Computed values

We ran RPBE on an N(Si)2 dangling-bond defect near the Si(001)/Si3N4 interface (0.4 Å into the Si from interface 1, total charge 0, reaction: N• + H2 → N-H + H) (remark: one path at one site in one model; the released atom ends up bonded, not free; not checked against measurements) and found that its reaction energy from isolated reactants to isolated products is 0.97 eV.

We ran HSE06 hybrid DFT on Si dangling bond with two Si and one O back bonds near the Si(001)/SiO2 interface (1.2 Å into the Si from interface 1, total charge 0, reaction: Si• + HCl → Si-Cl + H) (remark: one path at one site in one model; the released atom ends up bonded, not free; an end point may not be fully relaxed; not checked against measurements) and found that its reaction energy from isolated reactants to isolated products is 0.28 eV.